{"formula": "Sn2Te2Se", "sg": "R-3m", "case": "sheet, 2 layers thick", "xc": "optB86b-vdW", "WF [eV]": 4.92}
{"formula": "CuUCsSe3", "sg": "Cmcm", "case": "neutral Se vacancy (V_Se) (4-fold site), 36-atom simulation cell, with respect to the elemental phases", "xc": "SevenNet-l3i5 (machine-learned potential)", "energy of formation [eV]": 2.94}
{"formula": "Ca3Pt3Cu", "sg": "Cmcm", "case": "neutral C interstitial, 42-atom cell, from the pure elements", "xc": "PET-OMAD-S (machine-learned potential)", "energy of formation [eV]": 1.84}
{"formula": "Mn3Ta2Ge", "sg": "P63/mmc", "case": "neutral Ge vacancy (V_Ge), 36 atoms per supercell", "xc": "GGA-PBEsol", "DOS near E_F (about ±0.4 eV) [states/eV per atom]": 1.059, "spin polarization ratio near the Fermi energy [%]": 37.70, "total magnetic moment per cell [μ_B]": 13.26, "largest local magnetic moment (spin contribution) [μ_B]": 1.078}
{"formula": "NiFe2W", "sg": "I-4m2", "xc": "r²SCAN", "magnetization M [μB/atom]": 0.83}
{"formula": "CdAuRbS2", "sg": "Pcca", "case": "(001) facet, 10.4 Å thick film", "xc": "vdW-DF3-opt1", "remark": "doubtful: it includes the strain energy of another functional's geometry", "surface formation energy [J/m2]": 0.62}
{"formula": "Mo3VS3Se5", "sg": "P3m1", "case": "Sb substituting for Se (site 4 of 5), 1 in 15", "xc": "r²SCAN+D3(BJ)", "lattice parameter a [Å]": 3.254, "length of lattice vector c [Å]": 25.55, "average distance from the impurity site to the 3 nearest atoms [Å]": 2.771, "change in average atomic volume [%]": 0.872}
{"formula": "cesium hexachloroplumbate(IV) (Cs2PbCl6)", "sg": "P-3", "case": "neutral Cs vacancy (V_Cs), 27 atoms per supercell", "xc": "GGA-PBEsol", "total magnetic moment per cell [μ_B]": 0.993, "largest local magnetic moment (spin contribution) [μ_B]": 0.064}
{"formula": "NiBaO2", "sg": "Cmcm", "case": "(100) facet, 14.1 Å thick film", "xc": "HSE06", "remark": "doubtful: it includes the strain energy of another functional's geometry", "surface formation energy [J/m2]": 1.29}
{"formula": "ZrMg2O4", "sg": "C2/m", "xc": "r²SCAN", "lattice parameter a [Å]": 10.93, "b [Å]": 3.335, "length of lattice vector c [Å]": 5.146, "mass per unit volume [g cm⁻³]": 3.757, "mean distance to the closest neighbouring atom [Å]": 1.982, "mean interatomic distance between zirconium and its 6 nearest neighbouring atoms [Å]": 2.120}
{"formula": "ZnPdRhMg", "sg": "F-43m", "case": "(110) facet, 8.6 Å thick film", "xc": "HSE06", "remark": "doubtful", "DOS near E_F (about ±0.2 eV) [states/eV per atom]": 0.192}
{"formula": "Ni7Zr2", "sg": "C2/m", "case": "(001) facet, 17.9 Å thick film", "xc": "r²SCAN", "DOS near E_F (about ±0.2 eV) [states/eV per atom]": 0.952}
{"formula": "ThFr2I6", "sg": "P-3m1", "case": "(10-10) facet, 21.8 Å thick film", "xc": "HSE06", "calculated band gap [eV]": 4.14}
{"formula": "Sr2ZnPBi", "sg": "P21/m", "xc": "SevenNet-0+D3(BJ) (machine-learned potential)", "remark": "without LO-TO splitting", "top zone-centre optical mode [cm-1]": 360}
{"formula": "praseodymium oxytelluride (Pr2O2Te)", "sg": "I4/mmm", "case": "(101) facet, 3.8 Å thick film", "xc": "r²SCAN", "magnetization M [μB/atom]": 0.80}
{"formula": "Sn2Au3Ca2", "sg": "C2/m", "case": "neutral Sn vacancy (V_Sn) (13-fold site), 42-atom simulation cell, with respect to the elemental phases", "xc": "r²SCAN", "remark": "doubtful", "energy of formation [eV]": 1.29}
{"formula": "GaCu2Zr5", "sg": "I4/mmm", "xc": "GGA-PBEsol", "atomic volume [A^3/atom]": 18.2}
{"formula": "Sc6Mg2C", "sg": "Fm-3m", "case": "B atom occupying a C lattice site (B_C), sublattice concentration 1/4", "xc": "GGA-PBEsol", "ΔE_sub [eV]": 1.12}
{"formula": "Cd2GeAs4", "sg": "Pnma", "case": "Na substituting for Cd, 1 in 8", "xc": "SCAN+rVV10", "calculated largest E_g near the Fermi energy [eV]": 0.220, "calculated energy separation between the highest filled and lowest empty states [eV]": 0.000}
{"formula": "BaGa2Ge2", "sg": "I4/mmm", "case": "(100) surface, 8.9 Å film", "xc": "HSE12s", "calculated band gap [eV]": 0.00}
{"formula": "MoZr5Hf2C4N4", "sg": "Cm", "case": "long dopant–dopant distance", "xc": "HSE06", "DOS near E_F (about ±0.4 eV) [states/eV per atom]": 0.230}
{"formula": "SnSr2I6", "sg": "C2/m", "xc": "r²SCAN+D3(BJ)", "remark": "doubtful", "conduction-band effective mass [m_e]": 0.69}
{"formula": "Zn4BeS3Te2", "sg": "R3m", "case": "(11-20) facet, 5.9 Å thick film", "xc": "HSE06", "E_vac − E_VBM [eV]": 5.99}
{"formula": "WCs2O2F4", "sg": "C2/m", "case": "(010) facet, 9.2 Å thick film", "xc": "HISS", "calculated band gap [eV]": 4.93}
{"formula": "Ga2MgSe3Te", "sg": "C2", "xc": "GGA-PBEsol", "orientationally averaged effective hole mass (harmonic average) [m_e]": 0.327}
{"formula": "CaAl2Si2-type Mg2BaAs2", "sg": "P-3m1", "case": "(11-20) facet, 6.7 Å thick film", "xc": "HSE06", "electron affinity χ [eV]": 2.89}
{"formula": "tritin tetroxide (Sn3O4)", "sg": "P21/c", "case": "Ru atom occupying a Sn lattice site (Ru_Sn) (3-fold site), sublattice concentration 1/12", "xc": "rVV10", "ΔE_sub [eV]": 4.19}
{"formula": "Zr5P2Se4", "sg": "C2/m", "case": "neutral Se vacancy (V_Se) (6-fold site), 33-atom simulation cell, with respect to the elemental phases", "xc": "vdW-DF3-opt1", "remark": "doubtful: it includes the strain energy of another functional's geometry", "energy of formation [eV]": 4.46}
{"formula": "Sn2CuNiPd4", "sg": "Pmmm", "case": "neutral Sn vacancy (V_Sn), 32-atom simulation cell, with respect to the elemental phases", "xc": "HSE06", "remark": "doubtful: it includes the strain energy of another functional's geometry", "energy of formation [eV]": 2.56}
{"formula": "CuNb2Si2", "sg": "Immm", "case": "(010) facet, 12.9 Å thick film", "xc": "r²SCAN", "DOS near E_F (about ±0.2 eV) [states/eV per atom]": 0.545}
{"formula": "ZnAu3Y4", "sg": "Pmm2", "case": "neutral Zn self-interstitial (Zn_i), 32 atoms per supercell", "xc": "r²SCAN+SOC", "DOS near E_F (about ±0.4 eV) [states/eV per atom]": 0.687}
{"formula": "Co11Pb4Si", "sg": "Pm-3m", "xc": "GGA-PBEsol", "remark": "doubtful: the cell and its end members may not have kept one structure", "energy of mixing ΔE_mix (reference states: Co11Si5 and Co11Pb5, both in space group Pm-3m) [meV per atom]": 47.75}